{"compound": "freestanding (100)-oriented HfO2 thin film 6 cation layers thick, cut from the ferroelectric orthorhombic Pca2_1 phase", "system": "polar axis c, 1×2 cell, bare, doped with 2 Y for Hf and 1 O vacancy per 51 Å² cell, dopants in the outermost cation layer", "method": "LDA on r²SCAN+rVV10 geometries", "remark": "not checked against measurements; the doped film is only metastable", "doping reaction energy (reactant: bixbyite Y2O3, by-product: monoclinic HfO2) [eV per Y]": -0.070, "change in vacuum-level discontinuity on dopant incorporation (surface near the dopants minus remote surface) [eV]": -1.14}
{"compound": "a free-standing (-111) film of 6 cation layers cut from monoclinic (P21/c) Hf0.5Zr0.5O2", "system": "Hf and Zr in alternate planes, bare, doped with 2 Y for Hf and 1 O vacancy per 44 Å² cell, dopants in the second cation layer", "method": "one-shot HSE06 on r²SCAN+rVV10 orbitals and geometries", "remark": "not checked against measurements; includes a move of the O vacancy to the surface", "doping reaction energy (reactant: bixbyite Y2O3, by-product: monoclinic HfO2) [eV per Y]": 0.215}